First-principles data

Zn substituting for Al near the a-Al$_2$O$_3$/a-InGa$_3$Zn$_2$O$_8$ interface, 0.2 Å deep in the a-Al$_2$O$_3$ layer measured from interface 2, bonded to 4 O by r2SCAN (remark: one site in one model; a metastable level in HSE06; the glass itself may hold the carrier; the same calculation in HSE06 missed its lab check) -> E$_t$ − E$_v$ (0/-1), a-InGa$_3$Zn$_2$O$_8$ 0.64 eV
N substituting for O near the a-HfO$_2$/a-InGa$_3$Zn$_2$O$_8$ interface, 5.5 Å deep in the a-HfO$_2$ layer measured from interface 1, bonded to 4 Hf by HSE06 (remark: one site in one model; includes a wider rearrangement of the stack; not converged with the cell's size; this method missed its lab check) -> E$_t$ − E$_v$ (+5/+4), a-InGa$_3$Zn$_2$O$_8$ 2.05 eV, (+5/+4) charge transition level below the CBM of amorphous InGa$_3$Zn$_2$O$_8$ 0.81 eV, E$_t$ − E$_v$ (+5/+4), a-HfO$_2$ 1.53 eV, (+5/+4) charge transition level below the CBM of amorphous HfO$_2$ 4.03 eV, E$_t$ − E$_v$ (+4/+2), a-InGa$_3$Zn$_2$O$_8$ 2.41 eV, (+4/+2) charge transition level below the CBM of amorphous InGa$_3$Zn$_2$O$_8$ 0.45 eV